Calculated properties

- ZrSiC2 in P3m1: hybrid DFT (HSE06) computed bandgap 1.32 eV
- BiSbSe3 in Cc: HSE06@PBE computed bandgap 1.18 eV
- Ge9C in Cm, under biaxial strain of +3% in the (010) plane: DFT (r2SCAN) computed bandgap 0.00 eV
- Al2GaP2As in P3m1, under biaxial strain of +3% in the (10-10) plane: PBE0@PBE computed bandgap 2.26 eV
- orthorhombic BaTiO3, uniaxial strain ε = -0.75% along [001]: hybrid DFT (HSE06) computed bandgap 3.45 eV; vs expt.: unstrained BaTiO3 (tetragonal perovskite): band gap 3.2 eV (approximate value)
- ordered AlSe0.5S0.5, 2D form, in-plane strain: -2%, biaxial: HSE06@PBE computed bandgap 2.87 eV
- Sc2InN3 in P-3m1, +1.2% biaxial strain in the (0001) plane: DFT-PBE computed bandgap 1.13 eV
- GeZr3O8 in I4/mmm: hybrid DFT (HSE06) (remark: doubtful: the step to a band edge, which was taken from another method's bands, may not hold here) computed bandgap 1.15 eV
- ordered SnS0.5Se1.5 in Pm, +2.4% uniaxial deformation along [001], cell otherwise fixed: PBE+D3(BJ) (remark: doubtful: the k-points may have missed a band edge, or a crossing of bands) computed bandgap 0.53 eV
- Pb2ZrTiO6 in P4mm, under biaxial strain of -0.8% in the (001) plane: DFT-PBEsol computed bandgap 1.70 eV
- Li4BaMgSi2 in Pmm2, under biaxial strain of -2.4% in the (100) plane: DFT (LDA) computed bandgap 0.00 eV
- Co2NiIn in I4/mmm: DFT-PBEsol computed bandgap 0.00 eV